Simulation summary

When MgPb$_3$S$_4$ [Pm$\bar{3}$m] is calculated with r²SCAN (remark: doubtful: the cell and its end members may not have kept one structure), the mixing energy relative to PbS and MgS in the Fm$\bar{3}$m structure is 126.6 meV per atom.

We ran GGA-PBE on MgPbS$_2$ [P4/mmm] (remark: doubtful: it includes the strain energy of another functional's geometry) and found that its mixing energy relative to PbS and MgS in the Fm$\bar{3}$m structure is 177.1 meV per atom.